crystal; space group; case; method; remark; result
Fe1 Sb3 Se3 Te1 Y8; C2/m, monoclinic; -; SG4; doubtful: it includes the strain energy of another functional's geometry; energy of mixing ΔE_mix (reference states: Y8FeSb3Te4 and Y8FeSb3Se4, both in space group R-3m) 22.83 meV atom⁻¹
Co3 Pt4 W2; C2/m, monoclinic; -; PBEsol; -; mean W–neighbor distance (12 nearest neighbors) 2.669 angstrom
YScAgHg3; P1; -; PET-OMat-S (machine-learned potential); doubtful: the cell and its end members may not have kept one structure; energy of mixing ΔE_mix (reference states: YScAg4 and YScHg4, both in space group C2/m) 6.048 meV atom⁻¹
Ge2 Ni7 Si1; I4/mmm, tetragonal; (100) slab, film thickness 5.4 Å; PET-OMat-S (machine-learned potential); -; surface energy γ 1.67 J m⁻²
In2 Mg1 Sc3; P4/mmm, tetragonal; (110) slab, film thickness 7.5 Å; PBEsol; -; surface energy γ 1.20 J m⁻²
Ba1 Cu1 Ga4 Pt2; R-3m, rhombohedral; neutral Vac_Ba center, 32 atoms per supercell; r2SCAN; -; density of states within about 0.4 eV of the Fermi energy 0.350 states/eV per atom
c-TiS2; -; Se_S center, 3.12% Se doping; r2SCAN; -; calculated ε(lowest unoccupied) − ε(highest occupied) 0.000 eV
alpha-Cu3V2O8; P-1, triclinic; Fe_Cu center (5-fold site), substitution level 1/6; r2SCAN; -; "cell spin magnetic moment 9 μB; highest spin magnetic moment among all atomic sites 3.890 μB"
Ni1 O4 V1; C2/m, monoclinic; (001) slab, film thickness 12.0 Å; PBEsol; -; "density of states within about 0.2 eV of the Fermi energy 0.290 states/eV per atom; degree of spin polarisation around E_F -8.68 %; highest spin magnetic moment among all atomic sites 0.844 μB"
ordered Hf0.5Zr0.5Au; P4mm, tetragonal; neutral O_i center, 32-atom supercell, referenced to the pure elements; r²SCAN+rVV10; doubtful: it includes the strain energy of another functional's geometry; defect formation energy -5.31 eV
Au4 Ba2 Sb1 Sn3; C222, orthorhombic; K_Ba center, substitution level 1/6; rev-vdW-DF2; doubtful: it includes the strain energy of another functional's geometry; ΔE_sub 1.58 eV
C40 TaSi2; -; -; HSE06; -; density of states within about 0.2 eV of the Fermi energy 0.262 states/eV per atom
Co1 Pd1 Rh2 Sc4; R-3m, rhombohedral; (10-10) slab, film thickness 3.9 Å; PBEsol; -; surface energy γ 1.80 J m⁻²
ordered K3Zn0.5Cd0.5H5; I-42m, tetragonal; -; PBEsol; -; CBM effective mass 0.59 mₑ
Ta2NbIn2Se6; C2; -; r²SCAN+rVV10; -; density of states within about 0.4 eV of the Fermi energy 0.311 states/eV per atom
SnSi2N4; Cc; -; HSE12s; -; "calculated widest band gap in the vicinity of the Fermi level 3.811 eV; calculated ε(lowest unoccupied) − ε(highest occupied) 3.811 eV"